DFT results

According to r²SCAN, MoTiSn2Se8 [C2/m] has a cell volume per atom of 25.5 A^3/atom. At the r²SCAN level, As1 Mg1 P1 Si1 [Cc] (P1 ordering, 67% unlike pairs) shows a cell volume per atom of 22.0 A^3/atom. At the r²SCAN level, Hf3O [R32] shows a cell volume per atom of 17.0 A^3/atom. At the r²SCAN level, Ba1 Mg1 O6 Ta1 Y1 [F-43m] shows a cell volume per atom of 12.7 A^3/atom. At the PET-OMat-S (machine-learned potential) level, Fe1 Nb1 O3 [R-3] shows a cell volume per atom of 11.7 A^3/atom. According to CHGNet 0.3.0 (machine-learned potential), C1 Gd2 [R-3m] has a cell volume per atom of 24.5 A^3/atom. According to r²SCAN, Ge1 O8 Pb3 [P2] ((001)-plane biaxial strain: -4.5%) has a cell volume per atom of 12.0 A^3/atom. At the PBEsol level, Ca1 O6 P1 Pd1 [P312] shows a cell volume per atom of 11.3 A^3/atom. At the HSE06 level, La1 O3 Y1 [Imma] ((100)-plane biaxial strain: +2%) shows a cell volume per atom of 15.7 A^3/atom. At the PBEsol level, ordered Sc1.5In0.5N [P63/mmc] shows a cell volume per atom of 14.8 A^3/atom. According to r²SCAN, Nb2Mo2CN3 [P3m1] (at 3 GPa) has a cell volume per atom of 10.5 A^3/atom. At the PBEsol level, Au5 Bi2 Co1 In2 [P3m1] (at a pressure of 2 GPa) shows a cell volume per atom of 20.8 A^3/atom. According to SevenNet-l3i5 (machine-learned potential), HgTlN3O6 [R3] has a cell volume per atom of 16.2 A^3/atom. At the rev-vdW-DF2 level, Se4 Te3 [C2/m] (at a pressure of 3 GPa) shows a cell volume per atom of 27.0 A^3/atom. According to HISS, Ag1 Cu5 [P-62m] has a cell volume per atom of 13.0 A^3/atom. According to AM05, Ag3 Au1 [Pmm2] has a cell volume per atom of 17.0 A^3/atom.